First-principles data

compound; case; functional; remark; bond dissociation energy at 0 K [eV]
gas-phase dissociation Mg(NH2)(NEt2) → Mg(NH2) + NEt2; -; PBE0-D3(BJ)//ωB97X-D3(BJ); not checked against measurements; 2.84
Br atom loss from gaseous SiBr4 to form SiBr3; -; CCSD(T)//ωB97X-D3(BJ); not checked against measurements; 3.75
Lu(OH)3 → Lu(OH)2 + OH (gas phase); -; ωB97M-V//ωB97X-D3(BJ); not checked against measurements; 5.19
the gas-phase dissociation MoF5(SH) → MoF4(SH) + F; -; PBE0-D3(BJ)//ωB97X-D3(BJ); not checked against measurements; 2.93
gas-phase dissociation MeCpH → C5H5 (SMILES [C]1=CC=CC1) + CH3; parent molecule: 1-methylcyclopentadiene; B2GP-PLYP-D3(BJ)//ωB97X-D3(BJ); not checked against measurements; 4.58
Nb + OH dissociation channel of the isolated Nb(OH) molecule; -; r²SCAN-D4//ωB97X-D3(BJ); not checked against measurements; 4.64
Cl atom loss from gaseous MoCl5 to form MoCl4; -; B2GP-PLYP-D3(BJ)//ωB97X-D3(BJ); not checked against measurements; 2.01
F atom loss from gaseous CuHF to form CuH; -; CCSD(T)//ωB97X-D3(BJ); not checked against measurements; 3.32